| formula | system | functional | remark | E$_z$ in the film (+z along the out-of-plane polarization) [MV/cm] |
|---|---|---|---|---|
| (001)-oriented polar orthorhombic Hf$_{0.5}$Zr$_{0.5}$O$_2$ (space group Pca2_1) between short-circuited (111)-oriented molybdenum electrodes | film: 8 cation layers, ordered alloy, single domain, electrodes: BCC Mo strained to film, interfaces: abrupt, polarization reference: cubic fluorite | RPBE on r2SCAN+rVV10 geometries | not checked against measurements; the electrode is strained by up to 6.3%; an electrode reconstructed | 6.0 |
| (001)-oriented polar orthorhombic Hf$_{0.5}$Zr$_{0.5}$O$_2$ (space group Pca2_1) between short-circuited (110)-oriented tungsten electrodes | 8 cation monolayers, chemically ordered alloy, epitaxially strained bcc W, ideal abrupt monodomain, nonpolar reference cubic fluorite, Ru substituted for the electrode metal in the plane next to the film at the top interface, P pointing toward the bottom, away from the top interface | LDA on r2SCAN+rVV10 geometries | not checked against measurements | 0.3 |
| shorted capacitor of wurtzite Al$_{0.67}$Sc$_{0.33}$N (0001) on Pt(111) and under W(110) | 8 cation planes thick, ordered alloy with zigzag chains of the rarer cation, fcc Pt and bcc W strained to fit the film, abrupt single-domain model, polarized toward the top interface | RPBE on r2SCAN+rVV10 geometries | not checked against measurements; an electrode reconstructed | -1.8 |
| (001)-oriented polar orthorhombic Hf$_{0.5}$Zr$_{0.5}$O$_2$ film (space group Pca2_1) between two short-circuited RuAl(110) electrodes | 8 cation planes thick, ordered alloy, CsCl-type RuAl strained to the film, abrupt single-domain model, polarization referenced to cubic fluorite, 1/2 O added per outermost cation at the top interface, P pointing toward the top interface | RPBE on r2SCAN+rVV10 geometries | not checked against measurements | 0.4 |